First-principles data

HfS (I41md, no. 109), (100) surface plane, film thickness 11.8 Å; GGA-PBEsol; ionization potential 4.25 eV
Al2PSb (I-42d, no. 122), (110) surface plane, film thickness 8.2 Å; BEEF-vdW; ionization potential 5.50 eV
SbSe2 (C2/m, no. 12), two-dimensional (2D) nanosheet, thickness of 2 layers; HSE12; ionization potential 5.59 eV
SrAgBiSe3 (P21/m), (010) surface, 4.2 Å film; GGA-PBEsol; ionization potential 5.12 eV
Ca2RuH6 (Fm-3m, no. 225), (111) surface plane, film thickness 8.2 Å; LDA; ionization potential 4.06 eV
SrBeSbH (P3m1, no. 156), (11-20) surface plane, film thickness 4.2 Å; HSE; ionization potential 4.62 eV
KLiCrO4 (I-4, no. 82), (100) surface plane, film thickness 8.3 Å; HSE; ionization potential 7.81 eV
Li4UO5 (I4/m, no. 87), (110) surface plane, film thickness 9.5 Å; PBEsol+SOC; ionization potential 5.18 eV
MgZnS2 (P3m1, no. 156), (11-20) surface plane, film thickness 9.7 Å; PBEsol+D3; ionization potential 6.21 eV
Ti2SnO6 (P-31m), (10-11) surface, 12.4 Å film; GGA-PBEsol; ionization potential 7.37 eV
TlHF2, (100)-cut slab, ca. 9 Å thick, in the ordered crystal's own setting; GGA-PBEsol; ionization potential 6.85 eV
Ge3N4, (0001)-cut slab, around 8 angstroms thick, outermost nitrogen swapped out for antimony; r²SCAN; ionization potential 5.33 eV